| Crystal | Method | Interface energy [J/m²] |
|---|---|---|
| Si(110)/CoSi interface, with In segregated at the interface | r²SCAN | 1.63 |